rhombohedral BaBiO3(11-20) surface, thickness t = 9.3 Å
functional: GGA-PBEsol
conduction band minimum below the vacuum level: 4.65 eV

Rb2VF2Cl4(110) surface (C2/m), thickness t = 5.6 Å
functional: GGA-PBEsol
conduction band minimum below the vacuum level: 5.08 eV

CaAlAsO(11-20) surface (P63mc), thickness t = 9.7 Å
functional: r2SCAN+D3(BJ)
conduction band minimum below the vacuum level: 2.29 eV

Rb2TiF5(010) surface (Immm), thickness t = 6.3 Å
functional: r²SCAN
conduction band minimum below the vacuum level: 1.84 eV

MgBeSn2As4(100) surface (I-4), thickness t = 11.6 Å
functional: GGA-PBEsol
conduction band minimum below the vacuum level: 3.97 eV

Ba2CaUO6(010) surface (P21/c), thickness t = 6.1 Å
functional: r2SCAN+D3(BJ)
conduction band minimum below the vacuum level: 3.14 eV

NaLiZnO2(100) surface (C2/m), thickness t = 21.1 Å
functional: HISS
conduction band minimum below the vacuum level: 1.39 eV

Cd2SSe (P3m1), (11-20) surface, 4.2 Å film
functional: LDA
conduction band minimum below the vacuum level: 3.94 eV